DFT-PBE gives Ca2TiRuO6 (P4/mmm, tetragonal) a formation energy of -2.43 eV per atom.
DFT-PBE gives InAl2BP4 (P3m1, trigonal) (remark: doubtful) a formation energy of -0.22 eV per atom.